PET-OMat-S (machine-learned potential) predicts that the BaMgAgGa(11-20) surface (No. 160) (d_slab = 9.4 Å) has a surface energy per unit area of 0.53 J/m².
r²SCAN predicts that Sr3Al2As4 (No. 12) (remark: doubtful) has a c lattice constant of 10.14 Å.
PBEsol gives a v_Nb[0] center in NbCo7 (No. 225) (32 atoms per supercell) a mean radial displacement of the defect's first coordination shell (positive outward) of -0.116 Å and a maximum atomic displacement in the host lattice of 0.116 Å.
r²SCAN gives Sr2TeBr2 (No. 166) a harmonic mean of the directional hole effective masses of 0.768 m_e.
PET-OMat-S+D3(BJ) (machine-learned potential) predicts that platinum triiodide (PtI3) (No. 15) has an average volume per atom of 32.4 A^3/atom.
HSE06 predicts that an As_P center (4-fold site) in UCuP2 (No. 139) (12.5% As substitution) has a density of states within about 0.4 eV of the Fermi energy of 0.332 states/eV per atom, a spin polarization near E_F of 47.51 %, a total spin moment m_s of the cell of 8.703 Bohr magnetons and a maximum site-projected spin moment of 1.971 Bohr magnetons.
PBEsol gives a Li_i[0] center in Ba2SrB2O6 (No. 12) (33 atoms per supercell) (remark: doubtful: the cell isn't fully relaxed) a total spin moment m_s of the cell of 0.925 Bohr magnetons and a maximum site-projected spin moment of 0.058 Bohr magnetons.
LDA predicts that a neutral In interstitial in InGaP2 (Cm) (32-atom cell, from the pure elements) (remark: doubtful: it includes the strain energy of another functional's geometry) has a formation enthalpy of 3.17 eV.
HISS gives the (010) surface of Ag2TlAsS4 (I222) (10.2 Å film) (remark: doubtful: it includes the strain energy of another functional's geometry) a surface energy per unit area of 0.15 J/m².
HSE06 predicts that CoFe (No. 221) has a theoretical band-gap energy of 0.00 eV. Experimentally, CoFe (phase not stated) has a band gap of 0 eV (metallic, no gap).
LDA+U gives ZnAlNO (No. 29) a harmonic mean of the directional hole effective masses of 0.791 m_e.
EV93 gives the W2CoPt(100) surface (No. 139) (d_slab = 9.4 Å) a density of states within about 0.2 eV of the Fermi energy of 0.925 states/eV per atom.
PBEsol predicts that a slab model of the (0001) surface of Ru4Co (approx. thickness: 11 Å, orientation: {111} (parent cubic basis)) has a workfunction of 5.01 eV.
AM05 predicts that the Ti6C3O2(110) surface (No. 12) (d_slab = 13.0 Å) has a density of states within about 0.2 eV of the Fermi energy of 0.463 states/eV per atom.
PBEsol predicts that the ZrNb2Mo2(001) surface (No. 63) (d_slab = 4.7 Å) has a surface energy per unit area of 2.36 J/m².
WC gives Hg substituting for In in In2Si2O7 (C2/m) (1 in 6) a total spin moment m_s of the cell of 0.999 Bohr magnetons and a maximum site-projected spin moment of 0.162 Bohr magnetons.
PBEsol predicts that a (11-20) film of Ba2MgAu6Al (about 10 Å thick (on the ordered crystal's own axes), with Pt for the outermost Au) has a density of states within about 0.2 eV of the Fermi energy of 0.327 states/eV per atom.
SevenNet-l3i5 (machine-learned potential) gives the TaNbO5(010) surface (No. 11) (d_slab = 5.7 Å) a surface energy per unit area of 0.65 J/m².
rVV10 predicts that In2PbF4 (No. 139) has a lowest optical phonon frequency at Γ (imaginary shown as negative) of 55.59 1/cm.
PBEsol gives a neutral Nb-on-Mo antisite in Ta6NbMo (Cmmm) (32-atom cell) a density of states within about 0.4 eV of the Fermi energy of 1.245 states/eV per atom.
r²SCAN gives the SrZrPI(11-20) surface (No. 160) (d_slab = 8.1 Å) an E_vac − E_CBM of 2.14 eV.
vdW-DF-cx gives the (110) surface of Ag4SnSb (P4/mmm) (10.5 Å film) (remark: doubtful: it includes the strain energy of another functional's geometry) a surface energy per unit area of 0.64 J/m².
SG4 predicts that a Ge_As center in Sn2AsTe (No. 160) (1 of 7 replaced) has a density of states within about 0.4 eV of the Fermi energy of 0.442 states/eV per atom.
PBEsol predicts that the CdSbO2Cl(010) surface (No. 11) (d_slab = 12.0 Å) has an IP of 5.98 eV.